Simulation summary

r2SCAN meta-GGA run on polar o-HfO2 co-doped on the cation sublattice with Sc (12.5%) and Nb (12.5%), zero stress, single Hf24Sc4Nb4O64 SQS, single domain, axis 1 ∥ long axis, axis 3 ∥ P (fluorite reference) (remark: not checked against measurements) finished: piezoelectric constant d33 = -1.4 pm/V, piezoelectric constant d31 = -6.1 pm/V, piezoelectric constant d32 = -2.1 pm/V, piezoelectric constant d15 = -5.0 pm/V, piezoelectric constant d24 = 7.4 pm/V, piezoelectric constant d33,f of a clamped film (along c) = -3.46 pm/V
DFT-LDA run on wz-AlN:Ga,Lu with 8.33% Ga and 8.33% Lu as percentages of all cation sites, fully relaxed, single Al40Ga4Lu4N48 SQS, single domain (remark: the same calculation in r2SCAN+rVV10 missed its lab check) finished: piezoelectric constant d33 = 7.3 pm/V, piezoelectric constant d31 = -3.0 pm/V, piezoelectric constant d15 = -3.6 pm/V, piezoelectric constant d33,f of a clamped film (along c) = 5.08 pm/V